Simulation summary

Crystal	Space group	Case	Method	Calculated energy band gap [eV]	lab value
1T-palladium diselenide	-	(11-20) surface, film 5.6 angstroms in thickness	r2SCAN	0.00	bulk PdSe2 (Pbca): band gap 0.4 eV (thermal gap)
intermetallic TiNb3Ga2	-	thin film exposing the (010) face, slab thickness of about 13 Å, indexed in the ordered cell, Ga atoms nearest the surface replaced with Zn	BEEF-vdW	0.00	-
intermetallic MgHfZrZn	P4mm	-	HISS+SOC	0.00	-
intermetallic La3Pt3Ni	Imm2	-	HSE12s	0.00	-